Zr2CoNi [No. 11], at 4 GPa by r²SCAN-L → mean density of states in a window of roughly ±0.2 eV centred on EF 0.825 states/eV per atom